{"formula": "Si(100)-(2×1), with one Cl on each dimer atom", "case": "surface Si atom (bonded to Cl and 2 Si, and to O of the adsorbate; 1.9 Å below the adsorbate-free surface's top heavy atom) beside reacted EtCOOH (inserted into a surface Si-Si bond), coverage 0.85 per nm²", "xc": "PBEsol ΔSCF on r²SCAN+rVV10 geometries", "remark": "other products may be lower", "binding energy Eb of the silicon 2p3/2 level with respect to the vacuum level of the surface without adsorbates (calibrated to one measured line) [eV]": 106.35, "ΔBE(Si 2p3/2) vs. the substrate peak [eV]": 1.34}